DFT results

Cl/ZrN(100) with 19.1 Cl atoms nm⁻² adsorbed on the originally clean surface, removal of one surface atom as ZrCl4(g), surface unit cell of 0.84 nm²
functional: rev-vdW-DF2//r2SCAN+rVV10
remark: not checked against measurements; a rebuilt layer, which a real surface needn't reach; an upper bound; its electronic state is in doubt; the slab may be too thin
E_rem, lowest value among the sites found, any ligands sourced from the surface: 7.55 eV

reaction AlH3(N(CH3)3)* → AlH2(N(CH3)3)* + H* on Al/Sc-terminated Al3Sc(111) precovered with 5.2 I per nm², 1.16 nm² surface supercell
functional: harmonic transition-state theory on optB88-vdW//rev-vdW-DF2
remark: the same calculation in rev-vdW-DF2 missed its lab check on clean surfaces' barriers; the layer rearranges into a higher form than its reference, and a lower one may exist; may be too fast, as any rise to the separated fragments isn't counted
log10(k1/s⁻¹), forward step, T = 200 °C: 10.8
log10(k1/s⁻¹), forward step, T = 300 °C: 11.0
log10(k1/s⁻¹), forward step, T = 400 °C: 11.2

XeF2 adsorbed on the clean GaN(10-10) surface, coverage 1.01 × 10¹⁴ cm⁻², molecular state
functional: ωB97M-V//r2SCAN+rVV10
remark: not checked against measurements; at best metastable, as a reacted form is lower in r2SCAN+rVV10
adsorption energy E_ads (negative = exothermic): -0.90 eV

indium zinc oxide (amorphous, 2 In per 1 Zn), O atom (neighbours Zn at 2.08 Å (which has 5 O), In at 2.11 Å (6 O), In at 2.11 Å (5 O), In at 2.50 Å (6 O)), pristine, quenched model 5
functional: r2SCAN ΔSCF
remark: not checked against measurements; a learned potential made the glass
core-electron binding energy shift ΔCEBE of O 1s from the O mean in the defect-free film: -0.03 eV

gallium zinc oxide (amorphous, 5 Ga per 1 Zn), O atom (bonded to 3 Ga; 3.00 Å from the defect) at an O vacancy (charge 0; the missing O was bonded to 3 Ga; nearest metals Ga at 1.5 Å, Ga at 1.6 Å, Ga at 2.1 Å, Ga at 3.6 Å and Ga at 3.7 Å)
functional: r2SCAN
remark: such values missed their lab check; a learned potential made the glass
¹⁷O C_Q: 6.13 MHz
ηQ: 0.41

Ir (Fm-3m, #225), decohesion at a (111) layer of beryllium atoms substituting for iridium, 3.91 Be atoms/nm² (1 per 4 primitive surface cells), charge-neutral supercell, cleaved between atomic layers 2.22 Å apart
functional: r2SCAN
remark: not checked against measurements
change in rigid work of separation per Be atom relative to the pure crystal: 0.27 eV
maximum traction under rigid separation: 42.1 GPa
relative change in cohesive strength (peak traction) vs. the pure crystal: -0.9 %

ZnF2(110) with one added ZnF2 unit, ligand transfer F* + AlCl(CH3)2 → Cl* + AlF(CH3)2, which hands Cl to the added Zn atom (originally bonded to 5 F), surface unit cell of 1.65 nm²
functional: rev-vdW-DF2//r2SCAN+rVV10
remark: not checked against measurements
energy of adsorption before the reaction step (negative if bound): -2.15 eV
final-state energy before desorption, relative to the separated reactants: -2.28 eV
ΔE_rxn (separated reactants → separated products, lowest-energy surface configuration found): -0.67 eV

monoclinic ZrO2 (P21/c), Cu on Zr's site, net spin 3 μB at charge +2 and 2 μB at charge +1
functional: HSE06
remark: the same atoms are lower as another defect; the spin is unsure; from an extrapolated curve; such values missed their lab check
Franck–Condon relaxation energy in charge state +2 after a vertical transition from charge state +1: 1.01 eV
Huang–Rhys factor in charge state +2, starting from the geometry of charge state +1: 26

indium gallium oxide (amorphous, 3 In per 1 Ga), O atom (neighbours In at 2.19 Å (which has 6 O), In at 2.23 Å (6 O), In at 2.29 Å (6 O), In at 2.36 Å (6 O)), defect-free, melt-quenched sample 6, broadened by 1 eV, energy scale aligned to the experimental peak of ZnO
functional: r2SCAN with half a core hole
remark: such values missed their lab check; a learned potential made the glass
oxygen K-edge photoabsorption onset (defined by σ reaching 0.25 Mb): 530.90 eV
O K-edge absorption centroid position in the 528–548 eV window: 538.12 eV
O K-edge XAS peak position (1st of 5 peaks): 532.4 eV
O K-edge absorption peak energy (2nd of 5 peaks): 536.8 eV
O K-edge absorption peak energy (3rd of 5 peaks): 538.8 eV
O K-edge XANES peak energy (peak 4 of 5): 542.1 eV

H-covered diamond(001)-2×1, neutral Si atom on C's site, 1.01 nm² cell
functional: r2SCAN+rVV10
Si Bader charge, sixth atomic layer: 3.07 e
Bader charge of the Si atom (in the ninth atomic layer): 3.07 e

Si(110) with one F bonded to every outermost Si atom, etch step (*Si)SiF3 + Br(g) → *Si• + SiBrF3(g) (Br• breaking the last Si-Si back bond; once the site has reacted with 2 F2), surface unit cell of 1.25 nm²
functional: r2SCAN+rVV10
Si-Br separation at the saddle point (bond formed in the reaction): 2.75 Å
Si–Si distance at the saddle point, bond broken by the reaction: 2.44 Å
lower limit of the imaginary vibrational frequency at the transition state: 213 cm-1

Si3H8 on Si-terminated tetragonal WSi2(112) with 14.5 preadsorbed F atoms per nm², 1.24 nm² surface supercell
functional: rev-vdW-DF2
remark: the surface itself rearranges; the layer rearranges into a lower form than its reference; the layer has a lower arrangement that the search missed; may include a further rebuilding of the surface
q_Bader(ads): 0.06 e
change in work function due to adsorption: -0.06 eV
highest harmonic vibrational frequency of the adsorbate: 2167 cm-1